DFT results

formula & space group & system & functional & separation of the zinc–oxygen neighbours most extended by the load when biaxially strained by 0% [Å] & separation of the zinc–oxygen neighbours most extended by the load when biaxially strained by 0.8% [Å] & separation of the zinc–oxygen neighbours most extended by the load when biaxially strained by 2% [Å] & separation of the zinc–oxygen neighbours most extended by the load when biaxially strained by 4% [Å] & separation of the zinc–oxygen neighbours most extended by the load when biaxially strained by 6% [Å] & separation of the zinc–oxygen neighbours most extended by the load when biaxially strained by 8% [Å] \\
\hline
ZnO & P6$_3$mc & wurtzite phase, (10$\bar{1}$0) biaxial tension, equal in-plane strains, zero stress normal to the plane & DFT (r2SCAN) & 1.982 & 1.986 & 1.994 & 2.012 & 2.034 & 2.061 \\